Co (P6₃/mmc, hexagonal), open step along [1-100] on the (0001) surface, no reconstruction, monolayer-high | RPBE on rescaled PBEsol geometries (remark: not checked against measurements; not resolved from the numerical error) | step-step repulsion coefficient A (in an energy per length of A/w² for terraces of width w): 30 meV Å
Rh (Fm-3m, cubic), step along [1-12] on the (110) surface, no reconstruction, monolayer-high | DFT-PBEsol (remark: not checked against measurements; not converged with the slab's thickness or the k-mesh; not resolved from the numerical error) | step-step repulsion coefficient A (in an energy per length of A/w² for terraces of width w): 162 meV Å